Computed values

| Crystal | Space group | Functional | Bulk modulus K [GPa] |
|---|---|---|---|
| O3PbS2 | Pbca | r2SCAN+rVV10 | 43 |
| C6H20CoN2O12 | P-1 | r2SCAN+U+rVV10 | 27 |
| V4MnRu | Cmmm | r²SCAN | 156 |
| InPt6W | P4/mmm | r²SCAN | 245 |
| CaIrAlSi2 | I-4m2 | r²SCAN | 124 |
| Y2Sc3Rh2 | C2/m | r²SCAN | 69 |
| NbRh5 | Cmmm | r²SCAN | 270 |
| GeLaZn3 | Cmcm | r²SCAN | 82 |